Calculated properties

r2SCAN+rVV10 predicts that C₂HK₅N₄ (space group P4/ncc, #130) has a mh (∥ ab) of 4.3 m_e and a hole mass parallel to the c-axis of 23 m_e.
r2SCAN+rVV10 gives Rb₂NiP₂ (space group Cmcm, #63) a valence-band separation Ev1 − Ev2 of 0.58 eV.